a-SiO2 (4.1 OH/nm²), reaction O-H* + Si(NCO)4 → O-Si(NCO)3* + HNCO, 1.45 nm² cell by ωB97M-V//r²SCAN+rVV10 (remark: r2SCAN+rVV10 missed its lab check on barriers; one patch of a glass that a learned potential made; the adsorbed and transition states count from slightly different forms of the surface; the slab has a lower form) => ΔE‡ (from the adsorbed state) 1.57 eV
H-terminated Si(100)-(2×1) (one H per dimer atom), etch step (*Si)2(*SiH)SiH + NF2(g) → (*Si)2(*SiH)Si• + NHF2(g) (NF2• taking H), 1.18 nm² cell by rev-vdW-DF2//r²SCAN+rVV10 (remark: r2SCAN+rVV10 missed its lab check on barriers; semilocal DFT tends to lower or remove radicals' barriers) => intrinsic activation barrier (referenced to the adsorbed reactants) 0.26 eV, TS energy relative to isolated reactants 0.14 eV, backward barrier from the surface-bound products 0.23 eV, effective barrier (largest energy rise from an earlier to a later state along the pathway, including desorption) 0.27 eV